DFT results

crystal, symmetry, system, functional, remark, result
RuO₂ on the (0001) surface of ruthenium, -, -, r²SCAN+rVV10//rev-vdW-DF2, the same calculation in rev-vdW-DF2 missed its lab check, "adsorption energy (negative if bound) -5.51 eV; formation energy (against Ru(s), H2O(g) and H2(g)) 0.99 eV"
[Ru(C₆H₅O₂)(H₂O)₄]²⁺ in aqueous solution, -, "octahedral, doublet, ligand bound by 1 phenolic O and 1 phenolic OH, protonated at coordinated phenolic O; ligand, in any protonation state: catecholate", ωB97M-V/SMD//B3LYP-D4 with no outer waters, -, Wiberg bond order from Ru to the ligand's phenolic O 0.72; Wiberg bond order from Ru to the ligand's phenolic OH 0.31; lowest Wiberg bond order from Ru to water 0.30; highest Wiberg bond order from Ru to water 0.37
gas-phase dissociative ionization e⁻ + ZnMe(OCH2CF3) → ZnMe⁺ + OCH2CF3 + 2 e⁻, -, -, r²SCAN-D4//ωB97X-D3(BJ), not checked against measurements, thermochemical threshold energy at 0 K 11.26 eV
amorphous InGaZnO4, -, "O atom (neighbours Zn at 2.03 Å (which has 5 O), In at 2.16 Å (5 O), Zn at 2.17 Å (5 O), In at 2.27 Å (5 O); 2.69 Å from the defect) at interstitial H (charge -1; as H on metal; nearest metals In at 1.9 Å, In at 2.0 Å, Zn at 3.3 Å, Zn at 3.3 Å and Ga at 3.3 Å)", HSE06 ΔSCF on r²SCAN geometries, "not checked against measurements; a learned potential made the glass; usually not the lowest form at this charge; without the cell's charged background, about 0.2 eV higher per unit of positive charge", core-level O 1s binding-energy shift (relative to its element's mean in the defect-free film) -0.92 eV
the gas-phase dissociative ionization e⁻ + MoF5(NH2) → MoF5⁺ + NH2 + 2 e⁻, -, -, PBE0-D3(BJ)//ωB97X-D3(BJ), not checked against measurements, thermochemical threshold energy at 0 K 12.18 eV
tetragonal YCu₂Ge₂, #139, r2SCAN-relaxed structure, LAK + Boltzmann transport with a constant mean free path, not checked against measurements, "transverse orbital magnetoresistance Δρ/ρ (averaged over three axes, with field times mean free path at 100 T nm) 0.87 %; transverse orbital magnetoresistance Δρ/ρ (averaged over three axes, with field times mean free path at 1000 T nm) 24 %; longitudinal orbital magnetoresistance Δρ/ρ (averaged over three axes, with field times mean free path at 100 T nm) 0.60 %; longitudinal orbital magnetoresistance Δρ/ρ (averaged over three axes, with field times mean free path at 1000 T nm) 15 %"
"H interstitial (H_i) near the interface, nitrided SiO₂ on 4H-SiC polar faces", -, "1.2 Å into the amorphous SiO2 from interface 2, the C face, (000-1), of 4H-SiC against nitrided SiO2, bonded to 1 N at charge +1, bonded to 1 C at charge -1, Fermi level at the VBM of 4H-SiC, against H2 molecules", r²SCAN, "one site in one model; probably a metastable form; the H stays a proton, with its electrons on the stack's own atoms; not checked against measurements", formation energy (charge 0) 0.60 eV
amorphous Si3N4 with 4.3 NH2 and 4.3 NH per nm², -, "reaction [C2H3O2]* + Ru(EtCp)2 → EtCp* + [C2H3O2]Ru(EtCp) (Ru(EtCp)2 = bis(ethylcyclopentadienyl)ruthenium) at a full inhibitor layer of acetic acid (bound by AcOH + NH2* → C2H3O2* + NH3; 4.3 per nm²), 1.16 nm² cell, gas at 10 Pa", transition-state theory on optB88-vdW//r²SCAN+rVV10, "not checked against measurements; from a constrained structure, not a true saddle; its edge-sharing tetrahedra may be unusually reactive; one patch of a glass that a learned potential made; the slab has a lower form; with estimated vibrations", log10 of the rate constant of the reaction from the adsorbed state in s⁻¹ (250 °C) -43.3
amorphous In-Ga-Zn oxide (In:Ga:Zn = 1:2:1), -, "O atom (bonded to 2 In, 1 Ga and 1 Zn at 1.87 to 2.48 Å), defect-free, quenched sample 4", r²SCAN, "such values missed their lab check; a learned potential made the glass; the sign means little, as η is near 1", quadrupole coupling C_Q of ¹⁷O 2.76 MHz; field-gradient asymmetry η 0.93
alpha-Al₂O₃, #167, "point defect Oᵢ, charge -1, spin 1/2, about C2 symmetry, nucleus: Al with 6 O at 1.84 to 2.06 Å, 1.84 Å from the atom with the most spin, mean of 2 alike", r²SCAN on HSE06 geometries, this charge is never the stable one; the isotropic part lacks core polarization, isotropic ²⁷Al hyperfine coupling a -13.1 MHz; axial ²⁷Al hyperfine coupling b (A∥ = a + 2b) 0.68 MHz
gaseous toluene, -, -, PBE0-D3(BJ)//ωB97X-D3(BJ), -, vertical ionization energy 8.78 eV; adiabatic ionization energy 8.58 eV
monoclinic ZrO₂, -, "Si(Zr)–Hᵢ center, charge +1, atom: Zr with 7 O at 2.03 to 2.52 Å, 3.1 Å from the defect", PBEsol ΔSCF on r²SCAN geometries, "such values missed their lab check, which had only other elements", core-level Zr 3d binding-energy shift (relative to the perfect crystal) 0.53 eV
amorphous InGaZnO_x (In/Ga/Zn molar ratio 1/3/2), -, "O atom (bonded to 1 Ga and 2 Zn at 1.80 to 1.97 Å), quenched sample no. 2, free of defects", LAK on r²SCAN geometries, "such values missed their lab check; a learned potential made the glass; the sign means little, as η is near 1", quadrupole coupling C_Q of ¹⁷O -4.05 MHz
gaseous Ta(NEtMe)3, -, name: tris(ethylmethylamido)tantalum, B2GP-PLYP-D3(BJ)//ωB97X-D3(BJ), not checked against measurements; spin-contaminated; an electronic state is unsure; the ion is at best metastable, adiabatic electron affinity -0.41 eV; anion vertical detachment energy 0.01 eV
single Ir adatom at a B-type step on Ir(111), -, -, transition-state theory on RPBE with r²SCAN+rVV10's prefactor, the same calculation in r2SCAN+rVV10 missed its lab check on barriers, rate per path of hopping on the terrace (25 °C) 1.2e+06 s⁻¹; rate per path of hopping on the terrace (100 °C) 2.1e+07 s⁻¹; rate per path of hopping on the terrace (250 °C) 5.9e+08 s⁻¹; rate per path of hopping on the terrace (400 °C) 3.8e+09 s⁻¹
Si2ON2, Cmc21, Cl on O's site, r²SCAN, -, Bader charge of the Cl atom (defect charge +1) -0.83 e; Bader charge of the Cl atom (defect charge -1) -0.78 e